Simulation summary

Calculations on Hf₂ZrSnO₈ (space group Pmm2) with DFT (PBE) yield an electron band mass of 0.45 mₑ.
With DFT (PBEsol), we obtain for Al4AsSb3 (space group Amm2) a calculated density of 4.134 g cm⁻³, an average nearest-neighbour interatomic distance of 2.570 Å, an a of 4.268 Å, a b of 8.543 Å, a c-axis length of 12.08 Å and an average of the 4 shortest interatomic distances from the Al site of 2.616 Å.
With DFT (PBEsol), we obtain for Ba2ZrTiO6 (space group P4mm) (-3% biaxial strain in the (110) plane, other dimensions held) an average nearest-neighbour interatomic distance of 2.100 Å, a minimum first-shell distance around Ti of 1.827 Å and a longest Ti bond length in the first coordination shell of 1.970 Å.
With PET-MAD-S 1.6 (machine-learned potential), we obtain for CuZnS₂ (space group P3m1) (under biaxial strain of +1% in the (0001) plane) (remark: without LO-TO splitting) a highest phonon wavenumber at q = 0 (without LO–TO splitting) of 316 cm⁻¹.
Calculations on pyrochlore La₂Ti₂O₇ (uniaxial [110] strain of -3%) with DFT (PBE) yield a calculated density of 5.674 g cm⁻³, an average nearest-neighbour interatomic distance of 2.058 Å, a minimum first-shell distance around Ti of 1.954 Å, a longest Ti bond length in the first coordination shell of 2.018 Å and an avg. transverse strain εT of 0.866 %. Measurements on unstrained La2Ti2O7 (monoclinic layered perovskite, P21) find a density of 5.78 g/cm³ (theoretical density from unit cell).
Calculations on HgTiNSb (space group P3m1) with DFT (PBE) yield a calculated energy band gap of 0.00 eV.
Calculations on Ti5V3Si8 (space group Cmmm) with DFT (PBEsol) yield a formation enthalpy of -0.52 eV atom⁻¹.
With PET-MAD-S 1.6 (machine-learned potential), we obtain for ScInN₂ (space group P4/mmm) an atomic volume of 12.0 A^3/atom.
Calculations on ScBi2FeO6 (space group R3) (+1.5% uniaxial strain along [0001], other dimensions held) with optB88-vdW (remark: not the ground state) yield a total magnetic moment per atom of 0.50 Bohr magnetons per atom.
With BLYP, we obtain for BiSeCl (space group Pnma) (at a pressure of 1.5 GPa) a calculated energy band gap of 1.60 eV.
Calculations on TiSiO₄ (space group Cmmm) (uniaxial [100] strain of +2.4%) with DFT (PBE) yield an a of 6.447 Å, a b of 6.374 Å, a c-axis length of 2.780 Å, a calculated density of 4.069 g cm⁻³, an average nearest-neighbour interatomic distance of 1.853 Å and a minimum first-shell distance around Si of 1.807 Å.
Calculations on CsRbCl₂ (space group P3̄m1) (+3% biaxial strain parallel to (0001), zero out-of-plane strain) with DFT (PBEsol) yield an energy relative to the unstrained structure of 5.887 meV per atom and a direction-averaged in-plane stress σip (positive for tension) of 0.865 GPa.
With HSE06@PBE, we obtain for Na3NbS4 (space group I-43m) a calculated minimum direct band gap of 2.944 eV.
Calculations on Ga₂AlAs₃ (space group P3m1) (under biaxial strain of +2.4% in the (0001) plane) with HSE06@PBE yield a calculated minimum direct band gap of 1.008 eV.
Calculations on SrGeS₃ (space group R3m) with DFT (PBE) yield a calculated minimum direct band gap of 0.561 eV.
With MACE-MPA-0 (machine-learned potential), we obtain for GdLiAl₃ (space group I4mm) an elastic constant C44 of 46.26 GPa, a ν (Hill average) of 0.257, a speed of sound (longitudinal, polycrystalline) of 5.152 km/s, a polycrystalline shear wave velocity of 2.946 km/s and a Debye temperature derived from elastic moduli of 362.9 K.
With PET-OMat-S (machine-learned potential), we obtain for PdNi2 (space group Immm) an incompressibility of 186 GPa.
Calculations on Sr₂HfZrO₆ (space group I4/m) with DFT (PBEsol) yield a calculated energy band gap of 3.74 eV.
With DFT-LDA, we obtain for Ni₃AlC (space group Pm3̄m) (remark: doubtful: it includes the strain energy of another functional's geometry) a formation enthalpy of -0.24 eV atom⁻¹.
With MACE-MPA-0 (machine-learned potential), we obtain for Ag₃Cu₃Al₂ (space group R3̄m) (under biaxial strain of -3.6% in the (0001) plane) an energy relative to the unstrained structure of 27.11 meV per atom and a direction-averaged in-plane stress σip (positive for tension) of -8.383 GPa.
With PBE+D3(BJ), we obtain for WMo₂S₄Se₂ (space group Cm) (uniaxial [010] strain of +1.5%) an atomic volume of 18.3 A^3/atom.
Calculations on BaCaHf₂O₆ (space group P4mm) (ordering with P4mm symmetry, 33% of pairs unlike) with PBE0 (remark: doubtful: it includes the strain energy of another functional's geometry) yield a ΔE relative to the I4mm configuration of 11.68 meV per atom.
With PBE+D3(BJ), we obtain for cubic perovskite CsCdF₃ (remark: doubtful: it includes the strain energy of another functional's geometry) a formation enthalpy of -2.52 eV atom⁻¹.
Calculations on Mg3Zn4O7 (space group Imm2) (+2.25% shear strain between [010] and [100]) with DFT (PBEsol) yield a hole eff. mass (directional harmonic avg.) of 0.772 mₑ, an energy relative to the unstrained structure of 0.365 meV per atom and a shear stress τ of 0.432 GPa.